1. hexagonal diamond Si in P6_3/mmc, -1% equibiaxial strain in (11-20): PBEsol lowest q = 0 optical phonon frequency ν_opt (minus sign if imaginary) 87.16 cm^-1
2. SnF2 in C2/m: r2SCAN+rVV10 lowest q = 0 optical phonon frequency ν_opt (minus sign if imaginary) -168.1 cm^-1
3. NiIn2SnBi in P3m1: r2SCAN lowest q = 0 optical phonon frequency ν_opt (minus sign if imaginary) 53.61 cm^-1
4. Ag2Te2Se in C2/m: r2SCAN lowest q = 0 optical phonon frequency ν_opt (minus sign if imaginary) 42.58 cm^-1
5. spinel CdIn2O4 in Fd-3m, +2% equibiaxial strain in (110): r2SCAN lowest q = 0 optical phonon frequency ν_opt (minus sign if imaginary) 82.25 cm^-1, direction-averaged optical dielectric constant 4.458, mean long-wavelength refractive index 2.111
6. ilmenite-type MnNiO3 in R-3, -3% biaxial strain in the (0001) plane: HSE06 lowest q = 0 optical phonon frequency ν_opt (minus sign if imaginary) 201.3 cm^-1
7. Cd8S3SeTe4 in P3m1: PBEsol lowest q = 0 optical phonon frequency ν_opt (minus sign if imaginary) 15.41 cm^-1, average lattice thermal conductivity at 300 K 3.113 W/m·K, κph(300 K) perpendicular to the c axis 3.246 W/m·K, c-axis lattice thermal conductivity at 300 K 2.847 W/m·K, κl,avg (300 K, no isotope scattering) 3.150 W/m·K
8. La4Cu3Ge in Pmm2, +1.6% equibiaxial strain in (001): PBEsol lowest q = 0 optical phonon frequency ν_opt (minus sign if imaginary) 16.82 cm^-1
9. ZnGeO3 ilmenite, +1.5% equibiaxial strain in (11-20): PBEsol lowest q = 0 optical phonon frequency ν_opt (minus sign if imaginary) 115.4 cm^-1, direction-averaged optical dielectric constant 4.506, mean long-wavelength refractive index 2.123
10. Ba2Ni2In in R-3m, P = 2 GPa: r2SCAN lowest q = 0 optical phonon frequency ν_opt (minus sign if imaginary) 30.31 cm^-1
11. Ca4HgO5 in I4/m: r2SCAN lowest q = 0 optical phonon frequency ν_opt (minus sign if imaginary) 99.12 cm^-1
12. LuBrI2 in P2_1/m: PET-OMat-S (machine-learned potential) (remark: doubtful: it relaxed to a cell whose proportions differ from the given one's by over 8%) lowest q = 0 optical phonon frequency ν_opt (minus sign if imaginary) 10.77 cm^-1
13. Sn4ZnTe5 in I4: r2SCAN lowest q = 0 optical phonon frequency ν_opt (minus sign if imaginary) 13.04 cm^-1
14. Li2H6PtO6 in P-3, -0.75% equibiaxial strain in (0001): rVV10 lowest q = 0 optical phonon frequency ν_opt (minus sign if imaginary) 166.6 cm^-1
15. B19 TiPt in Pmma, sheared by +3.38% between the [100] and [010] axes: PET-OMat-S (machine-learned potential) lowest q = 0 optical phonon frequency ν_opt (minus sign if imaginary) 64.34 cm^-1
16. BSi2P in I-42d, at 8 GPa: PBEsol lowest q = 0 optical phonon frequency ν_opt (minus sign if imaginary) 182.6 cm^-1, average lattice thermal conductivity at 300 K 156.9 W/m·K, κph(300 K) perpendicular to the c axis 157.8 W/m·K, c-axis lattice thermal conductivity at 300 K 155.0 W/m·K, κl,avg (300 K, no isotope scattering) 170.0 W/m·K
17. ZrNiAuAl in P-3m1: PET-OMat-S (machine-learned potential) lowest q = 0 optical phonon frequency ν_opt (minus sign if imaginary) 83.16 cm^-1
18. In3Al2P3As2 in Imm2, +2% equibiaxial strain in (001): HSE06 lowest q = 0 optical phonon frequency ν_opt (minus sign if imaginary) 51.89 cm^-1
19. KAgTe in P-6m2: LDA lowest q = 0 optical phonon frequency ν_opt (minus sign if imaginary) 59.85 cm^-1
20. Zr4RuCu in Cmmm, +0.5% equibiaxial strain in (100): PET-OMAD-S (machine-learned potential) lowest q = 0 optical phonon frequency ν_opt (minus sign if imaginary) 92.32 cm^-1
21. cubic diamond (C), -3% equibiaxial strain in (110): PBEsol lowest q = 0 optical phonon frequency ν_opt (minus sign if imaginary) 1330 cm^-1, direction-averaged optical dielectric constant 5.816, mean long-wavelength refractive index 2.412 [observed: unstrained C (diamond, Fd-3m): electronic permittivity 5.5, refractive index 2.417 (white light)]
22. YNi4Ga in Cmmm, constrained to the YNi4Si lattice: PBEsol lowest q = 0 optical phonon frequency ν_opt (minus sign if imaginary) 113.6 cm^-1
23. NbRuIrCo in Pmmm, +1.6% biaxial strain in the (001) plane, other dimensions held: PBEsol lowest q = 0 optical phonon frequency ν_opt (minus sign if imaginary) 134.7 cm^-1
24. Sn6SiO8 in F-43m, sheared by +2.25% between the [110] and [001] axes: r2SCAN lowest q = 0 optical phonon frequency ν_opt (minus sign if imaginary) -47.59 cm^-1, direction-averaged optical dielectric constant 4.932
25. Sr2FeWO6 in Fm-3m: PET-OMat-S (machine-learned potential) lowest q = 0 optical phonon frequency ν_opt (minus sign if imaginary) -116.7 cm^-1
26. SrCaO2 in P4/mmm, P = 2 GPa: PET-OMAD-S (machine-learned potential) lowest q = 0 optical phonon frequency ν_opt (minus sign if imaginary) 133.1 cm^-1, average lattice thermal conductivity at 300 K 6.423 W/m·K, κph(300 K) perpendicular to the c axis 6.863 W/m·K, c-axis lattice thermal conductivity at 300 K 5.543 W/m·K, κl,avg (300 K, no isotope scattering) 6.449 W/m·K
27. InGa3AlSb5 in R3m: PET-OMAD-S (machine-learned potential) lowest q = 0 optical phonon frequency ν_opt (minus sign if imaginary) 28.27 cm^-1, average lattice thermal conductivity at 300 K 10.88 W/m·K, κph(300 K) perpendicular to the c axis 12.51 W/m·K, κl,avg (300 K, no isotope scattering) 11.01 W/m·K
28. Li2ZnSiSe4 in I-4, constrained to the Li2CdSiSe4 lattice: r2SCAN lowest q = 0 optical phonon frequency ν_opt (minus sign if imaginary) 73.17 cm^-1
29. Ga3AlN2P2 in R3m: r2SCAN lowest q = 0 optical phonon frequency ν_opt (minus sign if imaginary) 72.09 cm^-1
30. beta-HgS, +1% uniaxial strain parallel to [001]: PET-MAD-S 1.6+D3(BJ) (machine-learned potential) lowest q = 0 optical phonon frequency ν_opt (minus sign if imaginary) 155.6 cm^-1
31. HfSb2 in P4/nmm, +4.5% shear strain between [110] and [001]: r2SCAN lowest q = 0 optical phonon frequency ν_opt (minus sign if imaginary) 58.13 cm^-1
32. orthorhombic CuTe, +1.5% equibiaxial strain in (001): HSE06+D3(BJ) lowest q = 0 optical phonon frequency ν_opt (minus sign if imaginary) 71.41 cm^-1